Computed values

Formula & Symmetry & System & Theory & Remark & Result \\
\hline
RuZn$_2$Si (ruthenium zinc silicide) & - & (10-10) film, film thickness ~10 Å, plane indexed on the ordered lattice, Co replacing the outermost Ru atoms & HSE06 & - & calculated band gap E$_g$ 0.00 eV \\
MgZnHfO$_4$ (magnesium zinc hafnium oxide) & Cm & - & r2SCAN & - & conduction-band effective mass 0.42 m₀ \\
intermetallic ZrMoZn$_4$ & F-43m & neutral Zn-on-Zr antisite (ZnZr), simulation box of 24 atoms & PBEsol & - & D(E) averaged from about 0.4 eV below to about 0.4 eV above E$_F$ 0.712 states/eV per atom \\
YbAgO$_2$ (ytterbium silver oxide) & R-3m & neutral O self-interstitial (O$_{i}$), simulation box of 28 atoms & rMS-RPBEl & - & D(E) averaged from about 0.4 eV below to about 0.4 eV above E$_F$ 0.191 states/eV per atom \\
Pt4B & R-3m & (0001) surface, 21.0 Å film & r2SCAN+SOC & - & work function φ 5.53 eV \\
(110) intermetallic TiAuAl surface & F-43m & thickness t = 12.8 Å & LDA & doubtful: it includes the strain energy of another functional's geometry & surface energy 2.18 J/m² \\
HfTiSb & P4/nmm & neutral Hf vacancy, 24-atom cell & LAK & - & D(E) averaged from about 0.4 eV below to about 0.4 eV above E$_F$ 0.662 states/eV per atom \\
intermetallic La$_3$Rh$_2$ & R-3 & Hf dopant on a La site (HfLa) (4-fold site), site fraction 1/18 & r2SCAN+SOC & doubtful: it includes the strain energy of another functional's geometry & substitution energy E$_{sub}$ 0.60 eV \\